DFT results

GGA-PBEsol run on NiSi [Pnma], random distribution of nickel vacancies, 6% of Ni sites, equivalent to 3.1 per 100 total lattice sites finished: typical distance from Ni to the nearest Ni = 2.62 Å, typical distance from Ni to the nearest Si = 2.26 Å, typical distance from Si to the nearest Si = 2.63 Å
GGA-PBEsol run on NiSi2 [Fm-3m], randomly distributed Si_Ni substitutional defects, 9% of Ni sites, equivalent to 2.9 per 100 total lattice sites finished: typical distance from Ni to the nearest Ni = 3.78 Å, typical distance from Ni to the nearest Si = 2.32 Å, typical distance from Si to the nearest Si = 2.62 Å